Crystal, Symmetry, Functional, E_form [eV atom⁻¹]
V₃CrIr₄, P4/mmm, r²SCAN, -0.48